First-principles data

added carbon atom in amorphous W2C, single cell, most stable site, neighbours W 2.03, 2.07, 2.09, 2.12, 2.18 Å, no ZPE / RPBE on rescaled r2SCAN geometries (remark: not checked against measurements; a learned potential made the glass) / lowest-energy-site solution energy per atom vs. diamond: -0.35 eV
tetragonal rutile tin dioxide, Mn substituting for Sn (Mn_Sn), charge 0, spin 3/2, about D2h symmetry, nucleus: O with 3 Sn at 2.05 to 2.07 Å, 3.8 Å from the atom with the most spin, mean of 4 alike / HSE06 / ¹⁷O Fermi contact term: -1.24 MHz / anisotropic part b of the ¹⁷O hyperfine interaction (A∥ = a_iso + 2b): -0.29 MHz / ¹⁷O quadrupole coupling constant: 6.57 MHz / ηQ: 0.14 / local spin population from Voronoi analysis: 0.004 electrons / atomic p spin population ρp (PAW sphere): 0.003 electrons
ZrO2 with the monoclinic P21/c structure, Sc acceptors on 12.5% of the cation sublattice, O-site vacancies (3.12%) providing charge compensation, coherent with the (001) plane of the polar phase at 0% biaxial strain, in its own most stable orientation, one SQS supercell (Zr28Sc4O62) / HSE06 on r2SCAN+rVV10 geometries (remark: not checked against measurements) / calculated electronic band gap (counting any defect levels): 5.0 eV
rutile (titanium dioxide), W substituting for Ti (W_Ti), total magnetic moment 1 μB for q = +1 and 2 μB for q = 0 / DD-r2SCAN (remark: depends on the cell's size; the host also self-traps holes; such values missed their lab check) / vertical transition energy for radiative hole capture, initial charge state 0: 2.31 eV
GeSe with an amorphous structure, one H2 molecule, guest in the most stable position of one cell, its centre 2.78 Å from the nearest atom of the empty glass, nearest guest–host pair H–Se at 2.73 Å / r2SCAN+rVV10 (remark: not checked against measurements; a learned potential made the glass) / binding energy of the dissolved species in the host (free gas as zero, negative if bound): 0.02 eV / ΔZPE of dissolution: 0.09 eV
Ti(NH2)Cp2 adsorbed on N/Ti-terminated TiN(100) / rev-vdW-DF2 / minimum adsorbate–surface Ti–N distance: 2.02 Å / nearest-neighbor distance from adsorbate Ti to surface Ti: 2.85 Å / minimum adsorbate–surface C–Ti distance: 2.42 Å / minimum adsorbate–surface N–Ti distance: 2.15 Å / length of the longest C-C bond within the adsorbed species: 1.47 Å / r_max(Ti–C), adsorbate-internal bonds: 2.43 Å
otherwise H-terminated Si(001)-2×1, band of the rock of SiH3 bonded to Si (mixed with the motion of the slab's own bonds; Si-Cl stretch of Cl bonded to Si; 2 modes per cell) at the reacting site after the step SiH3Cl(g) → SiH3* + Cl* (at the two atoms of one dimer (bare Si and bare Si)), cell area 2.4 nm² / r2SCAN+rVV10 (remark: not checked against measurements; the product may have lower forms) / infrared intensity I⊥ (per cell, field perpendicular to the surface plane): 10 km/mol
reaction Ru(EtCp)(dmpd)* → Ru(CH3C(CH)CHC(CH2)CH3)(EtCp)* + H* on Ru(10-15) precovered with 5.9 O per nm², 1.69 nm² cell, dmpd: 2,4-dimethylpentadienyl / r2SCAN+rVV10//rev-vdW-DF2 (remark: the same calculation in rev-vdW-DF2 missed its lab check on clean surfaces' barriers; the layer rearranges into a higher form than its reference, and a lower one may exist; the search may have missed a lower arrangement of the layer) / activation energy from the adsorbed reactant: 0.55 eV / transition-state energy relative to the gas-phase reactant: -2.93 eV / transition-state energy relative to that on the clean surface, both referenced to the gas phase: 1.42 eV